According to r2SCAN meta-GGA, Hf3ZrPd2 (P4mm) has a formation enthalpy of -0.53 eV/atom.

At the rev-vdW-DF2 level, a substitutional indium impurity at the gallium site (In_Ga) (site 4 of 4) in Ga4Al3N7 (Cm) (substituted fraction x = 1/8) (remark: doubtful: it includes the strain energy of another functional's geometry) shows a substitution energy E_sub of 1.60 eV.

At the r2SCAN meta-GGA level, Mg2IrSi2 (P4/mbm) shows an electronic DOS in a window of about ±0.4 eV centered on the Fermi energy of 0.164 states/eV per atom.

According to DFT (PBEsol), a substitutional chlorine impurity at the oxygen site (Cl_O) (next to 2 B) in okayamalite (Ca2B2SiO7) (substituted fraction x = 1/28) has a substitution energy E_sub of 8.31 eV.

At the r2SCAN+SOC level, ScHf2N3 (P-3m1) (remark: doubtful: it includes the strain energy of another functional's geometry) shows a formation enthalpy of -2.04 eV/atom.

According to r2SCAN meta-GGA, LaRh2NiGa4 (R-3m) has a formation enthalpy of -0.67 eV/atom.

At the DFT (PBEsol) level, a substitutional barium impurity at the lanthanum site (Ba_La) (12-fold site) in La3PdCu3 (C2) (substituted fraction x = 1/15) shows a substitution energy E_sub of 0.76 eV.

At the r2SCAN meta-GGA level, a neutral Sn vacancy (site 1 of 3) in Sn3Ge13 (Cm) (48-atom cell, Sn-rich) shows a formation energy of 0.00 eV.

According to HSE06 hybrid DFT, Cs3RbPd2H8 (P-4) has a calculated electronic band gap of 4.22 eV.

At the HSE06 hybrid DFT level, a neutral vacancy on the yttrium sublattice (V_Y) in YCu4P2 (P42/mnm) (periodic cell with 28 atoms) shows an electronic DOS in a window of about ±0.4 eV centered on the Fermi energy of 0.150 states/eV per atom.

At the evGW0@r2SCAN level, Sr3Nb2O8 (R-3m) shows a median energy of optical excitations of 10.12 eV.

According to r2SCAN meta-GGA, the (110) TiAuZn2 surface (F-43m) (8.8 Å thin film) has an electronic DOS in a window of about ±0.2 eV centered on the Fermi energy of 0.552 states/eV per atom.